Computed values

YMg2Pt9 [R-3m] by r2SCAN meta-GGA -> colour CIELAB (L*) 84, colour CIELAB (a*) 0.00, colour CIELAB (b*) 5, colour CIELAB (C*) 5
Ag3P2S8 [P-3m1] by r2SCAN+rVV10 -> volume 24.6 Å³ per atom
Cu2InSe3 [Cc] by r2SCAN meta-GGA -> mean Bader charge (Cu) 0.47 e, mean Bader charge (In) 1.10 e, mean Bader charge (Se) -0.68 e
olivine LiMgAsO4 by r2SCAN meta-GGA -> elastic constant (C11) 158 GPa, elastic constant (C12) 51.4 GPa, elastic constant (C13) 46.5 GPa, elastic constant (C22) 167 GPa, elastic constant (C23) 33.8 GPa, elastic constant (C33) 208 GPa
Ti3SnC [Cmcm] by r2SCAN meta-GGA -> plasma frequency 3.26 eV, rms Fermi velocity 3.44 ×10⁵ m/s, resistivity times mean free path 16.3 ×10⁻¹⁶ Ω m², lowest plasma frequency 2.03 eV, highest plasma frequency 4.29 eV, resistivity times mean free path along best axis 9.73 ×10⁻¹⁶ Ω m²
Sr2MgAg4In3 [P-4m2] by r2SCAN meta-GGA -> permittivity at 633 nm (ε1) -13, permittivity at 633 nm (ε2) 8.9
Sc3HfZr [C2/m] by r2SCAN meta-GGA -> interband ε2 (3 eV) 13, interband ε2 (5 eV) 5.8
CsCo2S2 [I4/mmm] by r2SCAN meta-GGA -> mean Bader basin volume (Cs) 31.5 Å³, mean Bader basin volume (Co) 12.0 Å³, mean Bader basin volume (S) 24.2 Å³
TlPbMnCl5 [C2/c] by r2SCAN+U+rVV10 -> electrons per atom (filled shells, Mn 3d) 5.2, band centre from the valence band top (filled shells, Mn 3d) -2.64 eV, electrons per atom (filled shells, Cl 3p) 5.5, band centre from the valence band top (filled shells, Cl 3p) -1.98 eV
Y2CdCl8 [C2/m] by r2SCAN+rVV10 shifted to the HSE06 gap -> refractive index at 589 nm (at 37° from c) 1.85, refractive index at 589 nm (at 40° from a) 1.92, refractive index at 589 nm (along b) 1.95
Sr4Cu2O7 [P2_1/c] by HSE06 hybrid DFT -> calculated least direct gap 2.32 eV, calculated band gap with spin-orbit coupling 2.16 eV
Cu(H2PO2)2 [P2_1/c] by r2SCAN+rVV10 -> hole mass within layers 5.0 m_e, hole density of states mass 9.8 m_e, effective density of valence states at 300 K 7.7e+20 per cm³, distance to the next valence band of its spin 0.00 eV, distance to the valence top of the other spin 0.03 eV
Sc2IrPtGa4 [Amm2], 193Ir Mössbauer spectrum by r2SCAN meta-GGA -> isomer shift against Ir metal (Ir) 0.42 mm/s
BiSiSe3 [R-3] by r2SCAN+rVV10 -> gap slope with pressure -131 meV/GPa, calculated gap slope with log volume 3.12 eV, calculated least direct gap slope with log volume 3.12 eV, hydrostatic bulk modulus 23.7 GPa
Au6Zn8In [R-3] by r2SCAN meta-GGA -> elastic constant (C15) -6.0 GPa
Ba2Pd6ZnGe [C2/m] by r2SCAN meta-GGA -> quadrupole coupling size (Zn) 31.3 MHz, highest NQR line (Zn) 9.28 MHz, field gradient Vzz (Ge) -13.0 ×10²¹ V/m², field gradient's asymmetry (Ge) 0.07, quadrupole coupling size (Ge) 61.7 MHz, highest NQR line (Ge) 10.3 MHz
NaTaSiO5 [C2/c] by r2SCAN meta-GGA -> distance to the next valence band 0.00 eV
La3AgSiS7 [P6_3] by r2SCAN shifted to the HSE06 gap -> onset of direct absorption at 1 per μm 3.28 eV, calculated onset above band gap 0.48 eV, onset of direct absorption at 10 per μm 3.70 eV, direct absorption at 589 nm 0.00 per μm, efficiency of an ideal solar cell 0.5 μm thick by direct absorption 2.9 %
CsMnS2 [C2/m] by r2SCAN+rVV10 -> magnetic moment 0.00 μB per atom
Ti3Mn8Ga [Cm] by r2SCAN meta-GGA (remark: metallic, and in good metals electrons carry most of the heat) -> bulk over shear modulus 0.95, longitudinal sound speed 5.18 km/s, transverse sound speed 3.43 km/s, mean sound speed 3.75 km/s, Debye temperature 462 K, minimum lattice thermal conductivity 1.1 W/(m K)
Ho3FeB7 [Cmcm] by r2SCAN meta-GGA -> mean Bader charge (Ho) 1.54 e, mean Bader charge (Fe) 0.38 e, mean Bader charge (B) -0.71 e
TiPtCuZn [F-43m] by r2SCAN meta-GGA -> absorption of a small sphere in water (400 to 700 nm) 16 μm²/μm³, absorption of a small sphere in water (700 to 1350 nm) 4.5 μm²/μm³
Na3YU2Se6 [C2/m] by r2SCAN+rVV10 -> mean Bader basin volume (Na) 9.6 Å³, mean Bader basin volume (Y) 15.4 Å³, mean Bader basin volume (U) 22.3 Å³, mean Bader basin volume (Se) 37.5 Å³
PtO2N2 [R-3m] by r2SCAN+rVV10 -> volume 13.4 Å³ per atom
PdIn8Sn2 [C2/m], 119Sn Mössbauer spectrum by r2SCAN meta-GGA -> isomer shift against CaSnO3 or SnO2 (Sn) 2.46 mm/s, quadrupole splitting (Sn) 0.42 mm/s, field gradient Vzz (Sn) 4.42 ×10²¹ V/m², field gradient's asymmetry (Sn) 1
LaPd2Ga5 [Immm] by r2SCAN meta-GGA -> electrons per atom (filled shells, La 5d) 2.0, band centre from the Fermi level (filled shells, La 5d) -2.64 eV, electrons per atom (filled shells, La 4f) 0.2, band centre from the Fermi level (filled shells, La 4f) -1.57 eV, electrons per atom (filled shells, Pd 4d) 9.2, band centre from the Fermi level (filled shells, Pd 4d) -4.03 eV
Mg2Pd3Sn3 [P6_3/mcm] by r2SCAN meta-GGA -> calculated band gap with spin-orbit coupling 0.00 eV
NaCaNi [P-3m1] by r2SCAN meta-GGA -> colour CIELAB (L*) 75, colour CIELAB (a*) 4, colour CIELAB (b*) 5, colour CIELAB (C*) 7
CsPb(BF4)Br2 [P-4m2] by r2SCAN+rVV10 shifted to the HSE06 gap -> refractive index at 589 nm (across c) 1.95, refractive index at 589 nm (along c) 1.67
Y4CS3 [Cmmm] by r2SCAN meta-GGA -> mean Bader basin volume (Y) 14.8 Å³, mean Bader basin volume (C) 21.7 Å³, mean Bader basin volume (S) 26.8 Å³
MnPdRuO6 [C2/c] by r2SCAN+U shifted to the HSE06 gap -> refractive index at 589 nm (at 24° from c) 3.49, refractive index at 589 nm (along b) 3.91, refractive index at 589 nm (at 28° from a) 3.90
Li3YBr6 [C2/c] by r2SCAN+rVV10 -> distance to the next valence band 0.00 eV